Computed values

Crystal; Space group; Case; Method; Result; measured
stannite Ag2ZnSiS4; -; -; DFT (LDA); m_e* 0.18 mₑ; -
tetragonal Pd3Sn; I4/mmm, No. 139; -; DFT (LDA); "DOS near E_F (about ±0.2 eV) 0.355 states/eV per atom; average Fermi velocity 7.749 10⁵ m/s"; -
tetragonal Ag2CuAl; P4mm, No. 99; -; DFT-PBEsol; volume 15 Å³/atom; -
orthorhombic SiO2; C2221, No. 20; -; DFT-PBEsol; lowest zone-center optical phonon frequency (negative if imaginary) 41.06 cm-1; -
tetragonal TaAu; P4/nmm, No. 129; 2 + 2 superlattice; DFT-r2SCAN; enthalpy of formation -0.1 eV/atom; -
C40 VSi2; P6222; +1% biaxial strain in the (11-20) plane; SCAN; calculated electronic band gap 0.0 eV; unstrained VSi2 (P6222): band gap = 0 eV (a metal, no gap)
orthorhombic Li2H4O2BrI; Pmm2, No. 25; -0.5% uniaxial strain along [001]; DFT-r2SCAN; "lowest zone-center optical phonon frequency (negative if imaginary) 34.28 cm-1; average ε_∞ 2.984; polarization-averaged long-wavelength refractive index 1.727"; -
trigonal LaYCu2O4; P-3m1, No. 164; -; GW (G0W0@r2SCAN); calculated smallest valence-to-conduction band gap at the same k-point 3.679 eV; -